First-principles data

Within GGA-PBEsol, MgCdZnS3 in R3m is found to have a K_0 of 64 GPa.
Within GGA-PBEsol, Mg2ScZn in F-43m, #216 is found to have a K_0 of 56 GPa.